Computed values

We ran hybrid DFT (HSE06) on substitutional Mg on the In site complexed with substitutional F on the O site (Mg_In–F_O) in bixbyite In2O3 (charge +1, spin 1/2, on the In site with 6 O at a mean 2.18 Å, about C1 symmetry, nucleus: In with 5 O at 2.08 to 2.19 Å, 2.57 Å from the atom with the most spin) and found that its indium-115 quadrupole coupling constant eQV_zz/h is 136 MHz, its η is 0.60, its Voronoi spin population of the atom is -0.005 electrons, its s-orbital spin population in the atom's PAW sphere is -0.009 electrons, its N_p↑ − N_p↓ in the atom's PAW sphere is -0.008 electrons and its d-projected spin magnetization within the atom's PAW sphere is 0.008 electrons.